| crystal | symmetry | system | functional | ΔEf [eV per atom] |
|---|---|---|---|---|
| Sc2S | #166 | - | r2SCAN | -1.4 |
| BiTa2O6F | #74 | - | r2SCAN+rVV10 | -2.7 |
| VAlB | #63 | - | r2SCAN | -0.6 |
| BaGeF6 | R-3m | - | r2SCAN | -3.4 |
| InB3O6 | #5 | - | r2SCAN | -2.4 |
| wurtzite-stannite copper zinc germanium sulfide | - | - | r2SCAN+rVV10 | -0.6 |
| InSbSe | #55 | - | r2SCAN | -0.5 |
| HoTiO3Cl | C2/m | - | r2SCAN | -3.4 |
| Al16CrSn7O32 | Cm | - | r2SCAN | -2.7 |
| V5SiC2 | I4/mcm | - | r2SCAN | -0.6 |
| YFe2Al | #194 | - | r2SCAN | -0.2 |
| Hf4CuN2 | #63 | - | r2SCAN | -1.2 |
| Cu8Sn3RuSe4S8 | #8 | - | r2SCAN | -0.4 |
| Mg5ZnO6 | #12 | - | r2SCAN | -2.8 |
| Y4GeS3 | #166 | - | r2SCAN+rVV10 | -2.0 |
| chalcopyrite AgAlSe2 | I-42d | - | r2SCAN | -0.7 |
| Mg2InAsN4 | #31 | - | r2SCAN | -0.5 |
| CuPt15Se16 | #69 | - | r2SCAN | -0.4 |
| rhodium mononitride | #225 | - | r2SCAN | 0.8 |
| Mg24Al15SbN32 | #1 | spin-restricted | r2SCANh | -1.1 |
| Sr23MgHf4O32 | #65 | - | r2SCAN | -3.1 |
| Na2Cd3Cl8 | R-3m | - | r2SCAN+rVV10 | -1.6 |
| Ca3PbS4 | Pmmm | - | optB86b-vdW | -1.9 |
| Ba16Ti7SnSe32 | #8 | spin-restricted | HSEsol | -1.9 |
| Sn3SiO5 | #4 | - | HSE06 | -1.7 |
| RbCO2N5 | #9 | - | r2SCAN | -0.1 |
| CaCdHf2O6 | R3 | - | r2SCAN | -3.2 |
| Ca3Al2N4 | P212121 | - | r2SCAN | -1.3 |
| ScIrGe | #62 | - | r2SCAN | -1.0 |
| ilmenite-type sodium bismuthate | - | - | r2SCAN+rVV10 | -1.3 |
| Y12Ni6Sn | #204 | - | r2SCAN | -0.4 |
| Sc2MoO6 | #136 | - | r2SCAN | -3.1 |